First-principles data

According to MACE-MPA-0 (machine-learned potential), Ba<sub>2</sub>HfO<sub>10</sub>Si<sub>2</sub>Zr [P-1] has a volume of 14.8 Å³/atom.

According to PBEsol, AlAu<sub>4</sub>Ca<sub>2</sub>GaMg<sub>2</sub> [C222] has a volume of 20.8 Å³/atom.